Task: estimate the PBE result for FePt<sub>2</sub> in I4/mmm.
Answer: volume 15 Å3/atom